Simulation summary

beta-Si₃N₄, Bi substituting for Si (Bi(Si)), charge -1, atom: N with 2 Si at 1.70 Å and 1 Bi at 2.18 Å, 1.9 Å from the defect by r²SCAN -> ground-state Bader charge of N -2.06 e, change in N Bader charge relative to the perfect crystal 0.25 e